crystal; symmetry; functional; enthalpy of mixing ΔH_mix from the Cmmm end members PdAu5 and CuAu5 [meV/atom]
CuPdAu10; C2/m, no. 12; PET-MAD-S 1.6 (machine-learned potential); 2.321